Q: What does r2SCAN+rVV10 give for tetrakis(dimethylamido)hafnium adsorbed on a full inhibitor layer of 1,2,4-triazole (bound by triazole → C2H2N3* + ½ H2; 5.4 per nm²), less one molecule per cell, on Cu(111) (clean surface) (lateral cell area: 1.48 nm²) (remark: a better pose may have been missed; the inhibitors move aside, over an unknown barrier)?
A: The shortest distance from the molecule's Hf to an inhibitor's N is 2.41 Å, the height of the precursor's Hf above the undisturbed layer's top heavy atom is 1.4 Å and the net Bader charge of the adsorbed molecule is 0.67 e.

Task: estimate the ωB97X-D3(BJ) result for gaseous CH2OH⁻ (singlet, anion of: hydroxymethyl radical) (remark: the ion is at best metastable).
Answer: Hirshfeld charge on the CH2 group -0.72 e and Hirshfeld charge on the OH group -0.28 e

Q: What does DD-PBE0 on HSE06 geometries give for Sb on N's site in wurtzite GaN (P63mc) (charge +2, spin 1, about C1 symmetry) (remark: the ground state is unsure)?
A: The net spin on all the Ga atoms is 0.31 electrons, the net spin on all the N atoms is 0.89 electrons and the net spin on all the Sb atoms is 0.80 electrons.

Task: estimate the r2SCAN+rVV10 on rescaled rev-vdW-DF2 geometries result for outward diffusion of O at the Al-terminated θ-CuAl2(001) surface (1.4 O atoms/nm², from its most stable site up to 2.15 Å deep to that on the surface) (remark: not checked against measurements).
Answer: overall barrier (without zero-point energy) 1.11 eV

Q: What does HSE06 ΔSCF give for a Si atom (bonded to 4 Si at 2.37 to 2.50 Å; 2.4 Å from the defect's centre; 2.3 Å into the Si from the interface) at a Si vacancy with added 2 H (charge -1; spin moment 1 μB; 4.3 Å into the Si from the interface) in a stack of Si3N4 on Si(001) (remark: atoms' shifts narrowly missed their lab check; one small model of the interface; the mean of any spin-split line; the frozen core made Si's shifts 12% too large in test molecules)?
A: The core-level Si 2p binding-energy shift (relative to the mean line inside the Si without the defect) is -0.43 eV.

Task: estimate the r2SCAN+rVV10 result for a gain peak (mostly the Ge-H stretch of GeH bonded to three Ge; the higher in wavenumber of 2 such) in the infrared difference spectrum (after less before, reacting groups only, field normal to the surface, 20 cm-1 line width) of the step H2S(g) → SH* + H* (at two bonded surface atoms (bare Ge and bare Ge)) on Ge(110) with adsorbed H covering the rest of the surface (lateral cell size 1.4 nm²) (remark: not checked against measurements; this method's intensities are noisy on Si and Ge, and weak ones by twofold or more; the product may have lower forms).
Answer: infrared intensity gained (per cell, as that of one line of the same height) 11 km/mol

Q: What does detailed balance with unit sticking on rev-vdW-DF2 give for CH4 on the (211) surface of rhodium (remark: this method missed its lab check on binding energies)?
A: The log10 of the desorption rate constant in s⁻¹ (200 °C) is 11.2, the log10 of the desorption rate constant in s⁻¹ (300 °C) is 11.5 and the log10 of the desorption rate constant in s⁻¹ (400 °C) is 11.7.

Task: estimate the rev-vdW-DF2 result for HCOOH* on PhEt-covered Ru(0001) (1.3 PhEt nm⁻²) (1.59 nm² cell, PhEt: ethylbenzene).
Answer: shortest bond from adsorbate O to surface Ru 2.21 Å, longest O-C bond length within the adsorbate 1.31 Å, C-H bond length within the adsorbate 1.10 Å and O-H bond length within the adsorbate 1.04 Å

Q: What does r2SCAN + transition-state theory with r2SCAN vibrations give for a Ni vacancy (V_Ni) in trigonal Al3Ni2 (P-3m1, trigonal) (remark: this method missed its lab check on diffusion in compounds)?
A: The log10 of the defect's own diffusion coefficient in cm²/s at 300 °C (in the basal plane) is -24.3.

Task: estimate the ωB97M-V without VV10//ωB97X-D3(BJ) result for gaseous BH2(OEt) (name: ethoxyborane).
Answer: dipole moment 1.78 D

Task: estimate the rev-vdW-DF2 result for CCHCHCCHC on the (111) surface of iridium.
Answer: shortest bond from adsorbate C to surface Ir 1.99 Å, longest C-C bond length within the adsorbate 1.45 Å and longest C-H bond length within the adsorbate 1.10 Å

Task: estimate the LAK on r2SCAN geometries result for a Zn atom (bonded to 4 O; 3.10 Å from the defect) at interstitial H (charge +1; as a hydroxyl; nearest metals In at 2.3 Å, In at 2.6 Å, In at 2.7 Å, In at 2.7 Å and Ga at 3.0 Å) in amorphous mixed oxide of indium, gallium and zinc in the atomic proportions 2:2:1 (remark: such values missed their lab check; a learned potential made the glass; includes a lasting rearrangement of the glass).
Answer: quadrupole coupling C_Q of ⁶⁷Zn 20.1 MHz

Task: estimate the r2SCAN result for Lu-doped InGaZnO4 (R3m, 6.25% of Zn sites, 7.7×10²⁰ cm⁻³) (periodically doped crystal, Ga and Zn segregated by layer, neutral dopants, cell held at the pristine r2SCAN size and shape, no spin-orbit interaction) (remark: the same calculation in HSE06 missed its lab check).
Answer: optical effective mass along c (undoped host with as many electrons in rigid bands) 0.395 m_e and optical effective mass perpendicular to c (undoped host with as many electrons in rigid bands) 0.389 m_e

Task: estimate the HSE06 on r2SCAN geometries result for a Ga atom (bonded to 4 O and 1 H; to 4 O without the defect; 2.15 Å from the defect) at interstitial H (charge -1; as H on metal; nearest metals In at 1.8 Å, In at 2.0 Å, Ga at 2.1 Å, In at 2.6 Å and In at 3.5 Å) in amorphous In-Ga-Zn oxide (In:Ga:Zn = 4:2:3) (remark: such values missed their lab check; a learned potential made the glass; usually not the lowest form at this charge).
Answer: quadrupole coupling C_Q of ⁷¹Ga -7.1 MHz

Task: estimate the LDA result for Ga-doped polar orthorhombic Hf0.5Zr0.5O2 (Pca2₁) with Ga on 6.25% of cation sites and charge-compensating vacancies on 1.56% of O sites (εxx = εyy = -2% referred to the polar phase's (001) plane, this phase's own lowest-energy orientation, one SQS realization, Hf15Zr15Ga2O63) (remark: not checked against measurements).
Answer: calculated band gap (counting any defect levels) 3.57 eV

Task: estimate the HSE06 result for In on Si's site in β-Si3N4 (P63/m) (charge -1) (remark: its small supercell probably lowers the symmetry).
Answer: distance from In to N (the 3 nearest N) 2.01 Å, stretching force constant between In and N (the 3 nearest N) 15.0 eV/Å², distance from In to N (the 4th nearest N) 2.03 Å and stretching force constant between In and N (the 4th nearest N) 13.7 eV/Å²